Calculated properties

* isolated Pb atom on a single MoSe2 layer: transition-state theory on rev-vdW-DF2 (remark: the same calculation in r2SCAN+rVV10 missed its lab check on barriers; the prefactor is assumed, and may be tenfold off) rate constant k_hop(25 °C) per path, easiest direction 4.6e+10 s⁻¹, rate constant k_hop(100 °C) per path, easiest direction 1.5e+11 s⁻¹
* Fe adatom on Hf(0001): transition-state theory on RPBE with PBEsol's prefactor (remark: the same calculation in r2SCAN+rVV10 missed its lab check on barriers; the adatom is metastable, as it's lower once it enters or rearranges the surface; functionals disagree on its spin; the slab's magnetism may be an artefact) rate constant k_hop(25 °C) per path, easiest direction 2.4e+10 s⁻¹, rate constant k_hop(100 °C) per path, easiest direction 7.6e+10 s⁻¹, rate constant k_hop(250 °C) per path, easiest direction 2.8e+11 s⁻¹
* single Ni atom adsorbed on the Ag(111) surface at a biaxial tensile strain of 3%: transition-state theory on r2SCAN+rVV10 (remark: not checked against measurements; only a scale, as the barrier is under 3 kT) rate constant k_hop(25 °C) per path, easiest direction 1.5e+11 s⁻¹, rate constant k_hop(100 °C) per path, easiest direction 2.5e+11 s⁻¹, rate constant k_hop(250 °C) per path, easiest direction 4.6e+11 s⁻¹, rate constant k_hop(400 °C) per path, easiest direction 6.5e+11 s⁻¹
* Sn adatom on Au(100): transition-state theory on PBEsol with r2SCAN+rVV10's prefactor (remark: the same calculation in r2SCAN+rVV10 missed its lab check on barriers) rate constant k_hop(25 °C) per path, easiest direction 0.19 s⁻¹, rate constant k_hop(100 °C) per path, easiest direction 79 s⁻¹, rate constant k_hop(250 °C) per path, easiest direction 79000 s⁻¹, rate constant k_hop(400 °C) per path, easiest direction 3.6e+06 s⁻¹